- β-Mg₃As₂ [P3̄m1]: GGA-PBE calculated band gap 0.95 eV; vs observed: Mg3As2 (cubic, Ia-3): band gap 2.6 eV